[LDA on rescaled PBEsol geometries] Rh(465) (space group Fm-3m), unreconstructed, vicinal to (111) (remark: not checked against measurements): vacuum work function = 5.33 eV [experiment: Rh (Fm-3m): work function 5 eV]